Simulation summary

We ran r²SCAN+rVV10 on bismuth on the molybdenum site in 2H-molybdenum ditelluride and found that its dNN(Bi–Te) at q = -2 is 2.93 Å and its displacement of Bi from the lattice site in charge state -2 is 0.34 Å.